DFT results

MACE-MPA-0 (machine-learned potential) gives ScRuZn2 (Fm-3m) a formation energy of -0.26 eV per atom.
PET-OMAD-S (machine-learned potential) gives ordered Cu2Sb0.25As0.75 (Amm2) a lowest optical phonon at the zone centre (negative if imaginary) of 42.25 cm⁻¹.
PBE predicts that In2PSbSr (P63mc) (in the CaIn2SbP lattice) has a mean distance to the nearest neighbour of 2.810 Å and a mean distance from the Sr site to its 6 nearest neighbours of 3.178 Å.
PET-OMAD-S (machine-learned potential) gives C5Ta4V (R-3m) a lowest optical phonon at the zone centre (negative if imaginary) of 81.72 cm⁻¹.
optB88-vdW predicts that S2Se2SnTi (P2/m) (-1% biaxial strain parallel to (100)) has a volume of 23.1 Å³ per atom.
SevenNet-0 (machine-learned potential) predicts that EuSnNSb (P3m1) (remark: doubtful: it relaxed to a cell whose proportions differ from the given one's by over 8%; without LO-TO splitting) has a highest zone-center phonon frequency of 380 cm⁻¹.
PBE predicts that Al2LaLuO6 (R32) has a volume of 10.7 Å³ per atom.
LDA gives Na2CO3 (C2/m) (+1.2% biaxial strain in the (001) plane) an energy relative to the unstrained cell of 1.297 meV/atom and a mean in-plane stress, positive in tension of 1.609 GPa.
PBE predicts that LiZrNbAg (Pmm2) (+1% biaxial strain in the (100) plane) has a longest distance from Li to its first shell of neighbours of 3.265 Å and a strain normal to the (100) plane of -0.596 %.
PBE gives Co2GaLiO4 (C2/m) (at a pressure of 4 GPa) (remark: doubtful) a density of states within about 0.2 eV of the Fermi level of 0.097 states/eV per atom.
PBE+D3(BJ) predicts that ordered Hf0.5Ti0.5Te2 (P-3m1) (-0.5% strain applied along the [11-20] axis) has a volume of 26.8 Å³ per atom.
rev-vdW-DF2 predicts that a sheet of WAsBr (-0.5% biaxial strain in its plane) has an energy relative to the unstrained cell of 0.484 meV/atom and a mean in-plane stress, positive in tension of -0.593 N/m.